DFT results

According to B1WC, Al₂GaBP₄ (space group Amm2) has a calculated band gap of 1.73 eV.
According to LC-ωPBE, SrMg3S4 (space group P4/mmm) has a calculated band gap of 8.40 eV.
According to r²SCAN, PbSn₂Si (space group P6̄m2) (-3% uniaxial strain along [0001]) has a calculated band gap of 0.00 eV.
According to r2SCAN+SOC, V₄W₂C₅Si (space group P3m1) has a calculated band gap of 0.00 eV.
According to r2SCAN+D3(BJ), Al₂Mg₂S₂Se₃ (space group P3̄m1) has a calculated band gap of 2.06 eV.
At the HSE06 level, GaO (space group Immm) (+3% biaxial strain in the (001) plane) shows a calculated band gap of 2.67 eV.
According to PBEsol, TaHfScO₆ (space group P4₂nm) (+1.5% uniaxial strain along [100]) has a calculated band gap of 3.42 eV.
According to r²SCAN, TiV2Ga3 (space group Cmmm) (+2.4% uniaxial strain along [010], other dimensions held) has a calculated band gap of 0.00 eV.